DFT results

1. atomic H adsorbed on Ru/Si-terminated CsCl-type RuSi(110): optB88-vdW//rev-vdW-DF2 (remark: the same calculation in rev-vdW-DF2 missed its lab check) formation energy (against H2(g)) -0.19 eV
2. amorphous InGaZnO4 of low density (5.24 g/cm³), O atom (bonded to 2 In and 2 Zn; 3.18 Å from the defect) at interstitial H (charge +1; as a hydroxyl; nearest metals Ga at 2.3 Å, Zn at 2.6 Å, Zn at 2.8 Å, Ga at 3.3 Å and In at 3.5 Å): r2SCAN meta-GGA (remark: such values missed their lab check; a learned potential made the glass) quadrupole coupling C_Q of ¹⁷O -1.31 MHz, field-gradient asymmetry η 0.65
3. (001)-stacked superlattice of perovskite-structured SrTiO₃ and BaTiO₃, 1 and 1 cation planes in turn, stress-free, space group Cm, pseudocubic axes a ≤ b: DFT (PBEsol) (remark: not checked against measurements; omits the quantum motion that keeps real SrTiO3 non-polar) mean polar displacement of Ti along a 0.080 Å, mean polar displacement of Ti along b 0.080 Å, mean polar displacement of Ti along c 0.070 Å
4. wurtzite gallium nitride (P6₃mc), platinum-for-gallium substitution, μ_tot(q = +2) = 1 μB, μ_tot(q = +1) = 2 μB: DD-r2SCAN (remark: such values missed their lab check) emission width at 0 K (electron capture at charge +2) 0.36 eV